DFT results

r2SCAN gives MoPt3Zn2 [P4/mmm, no. 123] an interband ε2 at 3 eV of 14 and an interband ε2 at 5 eV of 10.

r2SCAN predicts that TlTa(PO4)2 [P-3m1, no. 164] has a me* in the ab plane of 0.76 m0.

r2SCAN+rVV10 gives La4BiTe2S [P2/m, no. 10] a cell volume per atom of 32 A^3/atom.

r2SCAN gives LaIr2P2 [P4/nmm] a cell volume per atom of 17 A^3/atom.

r2SCAN gives La3Co2Sn4 [C2/m, no. 12] an electronic density of states N(EF) with SO coupling of 0.51 per eV per atom.

r2SCAN predicts that YSbO2S [P21/m, no. 11] has a band-gap shift per unit pressure of -45.0 meV/GPa, a theoretical ∂Eg/∂(ln V) of 3.44 eV, a theoretical derivative of the smallest direct gap with respect to ln V of 2.48 eV and an inverse volume compressibility of 76.4 GPa.

r2SCAN gives La2Ru2B2C [C2/m, no. 12] (remark: metallic, and in good metals electrons carry most of the heat) a Pugh's ductility index (B/G) of 2.30, a longitudinal speed of sound of 4.95 km s⁻¹, a transverse wave speed cT of 2.59 km s⁻¹, a mean sound velocity vm of 2.90 km s⁻¹, a θ_Debye of 337 K and a κ_min of 0.86 W m⁻¹ K⁻¹.

r2SCAN+rVV10 gives VTe4 [P4/mcc] a band-gap shift per unit pressure of 42.7 meV/GPa, a theoretical ∂Eg/∂(ln V) of -1.52 eV, a theoretical derivative of the smallest direct gap with respect to ln V of -0.94 eV, a log-log slope of magnetic moment versus volume of 0.82 and an inverse volume compressibility of 35.7 GPa.